Calculated properties

Crystal & Symmetry & System & Method & Remark & Result \\
\hline
FeTi$_{2}$Si$_{2}$ (iron titanium silicide) & P4/mbm & (100) surface plane, 6.0-Å-thick slab & r2SCAN meta-GGA & doubtful & density of states within about 0.2 eV of the Fermi level 0.640 states/eV per atom; spin polarisation near the Fermi level -16.60 %; largest spin moment on one atom 2.646 μB \\
intermetallic HfPd$_{2}$Cu & P4/mmm & (110) surface plane, 9.4-Å-thick slab & r²SCAN+rVV10+SOC & doubtful & density of states within about 0.2 eV of the Fermi level 0.375 states/eV per atom \\
intermetallic Hf$_{4}$MoPd & P4/mmm & (110) surface plane, 11.7-Å-thick slab & DFT (PBEsol) & - & density of states within about 0.2 eV of the Fermi level 1.163 states/eV per atom \\
ZrAg2In & Fm-3m & (110) surface, 4.7 Å film & HSE06 hybrid DFT & - & density of states within about 0.2 eV of the Fermi level 0.597 states/eV per atom \\
Ni$_{2}$HfGe$_{2}$ (nickel hafnium germanide) & P4/nmm & (100) surface plane, 5.6-Å-thick slab & DFT (PBEsol) & - & density of states within about 0.2 eV of the Fermi level 0.730 states/eV per atom \\
intermetallic CaPd$_{2}$InGa & - & slab model of the (100) surface, about 9 Å thick, orientation given in the ordered crystal's axes, with silicon in place of the outermost gallium & DFT (PBEsol) & - & density of states within about 0.2 eV of the Fermi level 0.506 states/eV per atom \\
Pd$_{2}$AsTe & - & slab model of the (11$\bar{2}$0) surface, ca. 8 Å thick, outermost tellurium exchanged for selenium & optB88-vdW & doubtful & density of states within about 0.2 eV of the Fermi level 0.453 states/eV per atom \\
intermetallic Ca$_{2}$Ag & I4/mcm & (101) surface plane, 12.2-Å-thick slab & DFT-LDA & doubtful & density of states within about 0.2 eV of the Fermi level 0.725 states/eV per atom \\